Simulation summary

At the PBEsol level, a 4-atom In cluster on bare WC(0001), ending in W (unreacted with the surface) (remark: the same calculation in r2SCAN+rVV10 missed its lab check; a larger cell may hold a lower, longer shape) shows an energy of the heaped or upright form relative to the flat-lying form of 1.16 eV. At the HSE06 level, near-interfacial V_O in an amorphous La2O3/HfO2 bilayer, both layers amorphous (a-HfO2 side, 4.1 Å from interface 2, site with 3 Hf nearest neighbors) (remark: one site in one model) shows an integrated spin density in charge state 0 of 0.00 μ_B and a shortest distance between Hf atoms on opposite sides of the vacancy, charge state 0 of 3.39 Å. According to r2SCAN, V diffusion along the Σ7 (21-30)[0001] symmetric tilt grain boundary in hcp Ru (remark: this method missed its lab check) has an energy of V in the substitutional position above its ground-state configuration there of 0.00 eV, an energy difference between the substitutional V–vacancy pair on Ru sites and the most stable state of V there of 1.22 eV and an energy of interstitial or interstitialcy V above the most favourable V configuration there of 1.25 eV. At the HSE06 + one-dimensional multiphonon theory level, the S–vacancy complex (S_N–V_Al) in wurtzite aluminum nitride (P6_3mc, No. 186) (net spin moment: 2 μB for charge 0, 1 μB for charge -1, metastable defect configuration for charge -1) (remark: the carrier changes its orbital on the way; from an extrapolated curve; other routes probably dominate; such values missed their lab check badly, and real capture can be far faster) shows a direct multiphonon-emission cross section for valence-band hole capture at 300 K, q = -1 of 8.4e-19 cm², a direct multiphonon-emission cross section for valence-band hole capture at 150 K, q = -1 of 8.7e-19 cm², a direct multiphonon-emission cross section for valence-band hole capture at 450 K, q = -1 of 1.5e-18 cm², a nonradiative hole capture coefficient at 300 K, direct multiphonon emission, for a centre initially in charge state -1 of 7.8e-12 cm³/s and an Ea of the hole-capture cross-section σp(T) around 300 K (initial charge state q = -1) of 0.02 eV. According to LC-ωPBE-D3(BJ)/SMD//B3LYP-D4, the aqueous SiF3-NHBH2 + OH⁻ reaction (Si–N cleavage, SiBN cluster model) (3 additional explicit water molecules, 1 M etchant, associative mechanism) (remark: this method missed its lab check; ωB97M-V's Si-N barriers are far below those from measured etch rates) has a largest free energy barrier at 25 °C measured from the reactants or any preceding minimum of 93.6 kJ mol⁻¹ and a log10 of the per-bond transition state theory rate in s⁻¹ at 25 °C in 1 M etchant of -3.6. According to rev-vdW-DF2, HCHO* → HCO* + H* over Mo(110) carrying 1.1 PhMe/nm² (surface cell area 1.75 nm²) has a r(C···H) of the scissile bond in the transition structure of 1.61 Å, an abs(ν_imag) at the TS, rigid slab of 965 cm⁻¹, a net Bader charge of the adsorbate at the transition state of -1.18 e and a zero-point energy contribution to the forward activation barrier of -0.12 eV. At the harmonic transition-state theory on rev-vdW-DF2 level, CH3CH2CH* → CH3CH2C* + H* on Al/Cu-terminated η2-CuAl(001) (axes b < c < a) (remark: this method missed its lab check on barriers) shows a log10 of the forward rate coefficient in s⁻¹ at 200 °C of -2.9, a log10 of the forward rate coefficient in s⁻¹ at 300 °C of -0.1, a log10 of the forward rate coefficient in s⁻¹ at 400 °C of 2.0 and a log10 kb (s⁻¹ per site, unit coverages) at 300 °C of 3.7. At the RPBE//rev-vdW-DF2 level, *CHNH → *HCN + *H on the Al/Ru-terminated RuAl(110) facet (remark: not checked against measurements) shows a reaction energy relative to isolated adsorbed species, without coadsorbate interactions of -0.24 eV.